First-principles data

compound  space group  case  functional  remark  result
bcc W asymmetric Σ27 35.4° (1 -4 1)/(-11 -4 5) grain boundary with interstitial O  -  site ranked 80 of 88 from the most stable by a learned potential, 0.78 solute atoms per nm²  RPBE  not checked against measurements; it moved off that site as it relaxed  solute segregation energy with respect to the most stable solute site in bulk W (negative for attraction) -0.88 eV
amorphous SiO2 with 4.1 OH per nm²  -  C atom (in C6H16NSi; bonded to 3 H and C; one of 2 alike) of the adsorbed product of the step O-H* + SiMe3(NEt2) → O-SiMe2(NEt2)* + CH4, coverage 0.69 per nm²  r²SCAN ΔSCF on r²SCAN+rVV10 geometries  not checked against measurements; one small patch, and a learned potential made the glass; the surface is metastable, as it has a lower form; the product may have lower forms  core-level C 1s binding-energy shift (relative to C bonded to 3 H and C in gaseous SiMe3(NEt2)) -0.18 eV
Ta (tantalum)  Im-3m  vacancy-mediated migration of Ga, on Ta's site, paired with a vacancy of Ta  RPBE on r²SCAN geometries  the same calculation in r2SCAN missed its lab check on differences between solutes  E_a for diffusion, equilibrium c_v 3.40 eV; Q at fixed vacancy concentration 0.45 eV
pristine molybdenum (110) surface  -  one impact of a neutral 25 eV Xe atom, incident along the normal, aimed at a point 0.1 Å from the highest Mo atom, on a line that passes 0.10 Å from Mo at the top and 1.47 Å from Mo 2.1 Å below the top, slab at 0 K, depths below the host's highest atom, negative above it  r²SCAN molecular dynamics  the total energy wasn't well conserved; one trajectory, not a mean  instantaneous projectile kinetic energy (t = 1.3 fs) 25.05 eV; instantaneous projectile kinetic energy (t = 11.6 fs) 25.08 eV; instantaneous projectile kinetic energy (t = 22.3 fs) 25.08 eV; instantaneous projectile kinetic energy (t = 33 fs) 24.58 eV; instantaneous projectile kinetic energy (t = 44.2 fs) 18.34 eV; instantaneous projectile kinetic energy (t = 52.2 fs) 6.39 eV
reaction Sc(acac)3(g) + SiHCl3(g) → ScSi(s) + 9/2 C2H2(g) + 6 CO(g) + 5 H2(g) + 3 HCl(g)  -  acac: acetylacetonate  r²SCAN+rVV10//rev-vdW-DF2  this method missed its lab check, putting depositions too far uphill  reaction energy (electronic) 29.22 eV; reaction free energy ΔG(T = 200 °C, p_i = 1 bar for each gas) 15.55 eV; reaction free energy ΔG(T = 300 °C, p_i = 1 bar for each gas) 13.15 eV; reaction free energy ΔG(T = 400 °C, p_i = 1 bar for each gas) 10.74 eV
4H-SiC  P63mc  Mg on Si's site next to vanadium (V, which isn't a vacancy) on Si's site, 4H polytype, charge -1, Cs symmetry, local vibrational mode: the 2nd highest of 5, mostly of atoms other than the defect's Mg, in a phonon gap  DFT (r2SCAN)  the structure may be metastable in r2SCAN  fractional contribution to the mode kinetic energy from a C atom in the neighbourhood of the defect 0.27; mode KE fraction on one C (2.07 Å from defect Mg) 0.26; fractional contribution to the mode kinetic energy from a V atom in the neighbourhood of the defect 0.03; fraction of the mode's kinetic energy localized on the defect's Mg atom 0.03
reconstructed bare β-Si3N4(0001)  -  one impact of a neutral 25 eV N atom, incident along the normal, on a line that passes 1.78 Å from N 0.8 Å below the top and 0.46 Å from Si 1.9 Å below the top, slab at 0 K, depths below the host's highest atom, negative above it  r²SCAN molecular dynamics  one trajectory, not a mean  projectile depth at 22.6 fs 0.83 Å; projectile depth at 29 fs 0.69 Å; projectile depth at 42.4 fs 0.31 Å; projectile depth at 93.9 fs -0.74 Å; projectile depth at 162.5 fs -1.28 Å; projectile depth at 219.4 fs -0.63 Å
amorphous indium zinc oxide with an atomic In:Zn ratio of 2:1  -  In atom (bonded to 5 O at 2.01 to 2.21 Å), defect-free, quenched sample 8  r²SCAN with semicore states  such values missed their lab check, which had only other elements; a learned potential made the glass  quadrupole coupling constant C_Q of ¹¹⁵In 424 MHz
amorphous gallium zinc oxide with an atomic Ga:Zn ratio of 2:1  -  O atom (neighbours Ga at 1.81 Å (which has 4 O), Ga at 1.84 Å (5 O), Zn at 2.06 Å (4 O)), defect-free, quenched sample 8  LAK ΔSCF on r²SCAN geometries  not checked against measurements; a learned potential made the glass  ΔBE(O 1s) relative to the O mean in the defect-free film -0.09 eV
the aqueous cleavage of the Si-O bond of Si(CH3)(OH)2-OSiH3 (a cluster model of a low-k organosilicate) by OH⁻  -  1 further explicit water, etchant at 1 mol/L, associative path  ωB97M-V/SMD//B3LYP-D4  this method missed its lab check; with so few waters the separated reactants lie too high, so the etchant seems too reactive  electronic complexation energy (reactant complex minus separated reactants) -79.6 kJ mol⁻¹; electronic energy of TS1 (Si–O bond formation and H transfer) relative to the separated reactants -29.7 kJ mol⁻¹; ΔE_el(separated reactants → intermediate adduct) -59.4 kJ mol⁻¹; electronic energy of TS2 (Si-O bond cleavage) relative to the separated reactants -50.2 kJ mol⁻¹; electronic energy of the product complex relative to the isolated reactants -82.8 kJ mol⁻¹
amorphous InGaZnO4 (a-InGaZnO4)  -  In atom (bonded to 6 O; 3.89 Å from the defect) at an O vacancy holding one H (charge -1; as H on metal; the missing O was bonded to 2 In and 2 Zn; nearest metals Zn at 1.8 Å, Zn at 2.0 Å, In at 2.1 Å, In at 2.6 Å and Zn at 3.8 Å)  DFT (r2SCAN)  not checked against measurements; a learned potential made the glass; it may ionize in a larger cell; metals trap two of the electrons, and in HSE06 such forms are almost never as stable as charge +1; without the cell's charged background, about 0.2 eV higher per unit of positive charge; with the core hole its sign may differ  initial-state In 1s core-level binding energy shift relative to the In average in the defect-free film -0.20 eV; initial-state indium 1s core-electron binding energy minus that of the same atom without the defect 0.06 eV
Ti3SiC2 (titanium silicon carbide)  P6_3/mmc  vacancy-mediated migration of Li, on Si's site, paired with a vacancy of Si  RPBE on r²SCAN geometries  the same calculation in r2SCAN missed its lab check  Q at fixed vacancy concentration 0.86 eV